At the GGA-PBE level, S substituting for N in Ca2NCl (P-3m1) (1 in 9) shows a lattice constant a of 3.664 Å, a lattice constant c of 6.906 Å, a mean distance from the doped site to its 6 nearest neighbours of 2.689 Å and a change in volume per atom of 2.819 %. At the HSE03 level, the V_Ti⁰ defect in TiZrS4 (P3m1) (24-atom supercell) (remark: doubtful: the moment doesn't fit the electron count, so bands are partly filled on this k-mesh) shows a theoretical widest gap near the Fermi level of 0.243 eV, a theoretical gap between filled and empty levels of 0.000 eV, a net spin moment of the cell of 0.500 μB and a largest spin moment on one atom of 0.128 μB. At the GGA-PBEsol level, the tetragonal molybdenum digermanide (101) surface (15.5 Å thick layer) shows a density of states within about 0.2 eV of the Fermi level of 0.481 states/eV per atom. According to GGA-PBE, the Sr3CrN3 (0001) surface (P63/m) (13.1 Å thick layer) (remark: doubtful) has a mean distance to the nearest neighbour of 2.120 Å, a distance between the film's outermost nuclei of 10.46 Å and a shortest distance between two atoms of 1.725 Å. At the GGA-PBE level, a thin film exposing the (001) face of Nb3Au2 (with a thickness of about 8 Å) shows a theoretical band gap of 0.00 eV. According to MACE-MPA-0 (machine-learned potential), ScGaAlInO6 (R3) has a formation energy of -2.57 eV per atom. At the rigid-ion Morse (force field) level, Ca2ZrTiO6 (Fm-3m) shows a volume of 12.6 Å³ per atom. At the EAM (force field) level, Ti5Al (P-62m) shows a volume of 17.3 Å³ per atom. According to DFT-LDA, the V_Si⁰ defect (6-fold site) in Ge3Si3N8 (Imm2) (supercell size: 28 atoms, reference: pure elements) (remark: doubtful: the cell, or its vacuum, may be too small for this result) has a formation energy of 9.18 eV. According to r2SCAN+rVV10, the Ti_Hf defect in hafnium ditelluride (Fd-3m) (1 in every 16 substituted) (remark: doubtful: it includes the strain energy of another functional's geometry) has a substitution energy of 0.53 eV. At the DFT-LDA level, a sheet of HfZrTiSe6 (R3) (2 layers) (remark: doubtful) shows a density of states within about 0.2 eV of the Fermi level of 0.148 states/eV per atom. According to PBE+D4, the LaCu2 (11-20) surface (P6/mmm) (6.4 Å thick layer) (remark: doubtful: it includes the strain energy of another functional's geometry) has a surface energy of 1.44 J/m². According to GGA-PBE, the NiAuSn2 (11-20) surface (P-3m1) (12.5 Å thick layer) has a surface energy of 0.84 J/m². At the PBE+rVV10L level, the P_Si defect (site 2 of 3) in Ge2Si3 (C2/m) (1 in every 18 substituted) shows a theoretical widest gap near the Fermi level of 0.501 eV and a theoretical gap between filled and empty levels of 0.000 eV. At the PET-MAD-S 1.6 (machine-learned potential) level, HfTi2N3 (I4/mmm) shows a shear modulus (Hill average) of 146.9 GPa, a Young's modulus (Hill average) of 365.8 GPa, an elastic constant C11 of 443.1 GPa, an elastic constant C12 of 206.8 GPa, an elastic constant C13 of 96.36 GPa and an elastic constant C33 of 473.8 GPa. According to PBE+D3, the V_Na⁰ defect in B1 sodium bromide (Na-rich case, periodic cell with 32 atoms) (remark: doubtful: it includes the strain energy of another functional's geometry) has a formation energy of 4.64 eV.